DFT results

Calculations on the Ag2SiSe3 (100) surface in Cmc2_1, No. 36 with r2SCAN+rVV10 yield an E_surf of 0.23 J m⁻². With r2SCAN+U, we obtain for La12Mo11O36 in P-1, No. 2 a formation energy from the elements of -2.97 eV per atom. With DFT-r2SCAN, we obtain for Ni6Cd2TlSn2 in P-3m1, No. 164 an incompressibility of 80 GPa. With r2SCAN+rVV10, we obtain for AcCu3 in R-3m, No. 166 a magnetic moment of 0.00 μB/atom. With r2SCAN+rVV10, we obtain for Y2PtTe2 in Pnma, No. 62 an atomic volume of 27.4 Å³ per atom. With DFT-HSE06, we obtain for Cs3NaMg4Te4Cl4 in P-43m, No. 215 a calculated min. direct gap of 3.88 eV and a calculated band gap including spin-orbit coupling of 3.65 eV. With DFT-r2SCAN, we obtain for Fe5Co6Al in Immm, No. 71 a density of 7.99 g cm⁻³, a ΔE vs. competing phases of 1 meV/atom, an atomisation energy per atom of 4.88 eV per atom and a DOS at the Fermi level of 0.19 per eV per atom. Calculations on MgTaCoOs in F-43m, No. 216 with DFT-r2SCAN yield an incompressibility of 192 GPa. Calculations on the ZnSi3C2N2 (001) surface in P-4m2, No. 115 with DFT-r2SCAN yield an ionization potential (IP) of 3.38 eV. Calculations on MgAl2SiP4 in Pmn2_1, No. 31 with DFT-r2SCAN yield a density of 2.30 g cm⁻³, a ΔE vs. competing phases of 7 meV/atom and an atomisation energy per atom of 4.02 eV per atom. With DFT-r2SCAN, we obtain for Y2BiO2 in P-3m1, No. 164 an incompressibility of 99 GPa. With DFT-r2SCAN, we obtain for NaAlO2 in Cm a density of 2.77 g cm⁻³ and an atomisation energy per atom of 5.36 eV per atom. As measured, NaAlO2 (Pna21) has a density of 2.69 g/cm³.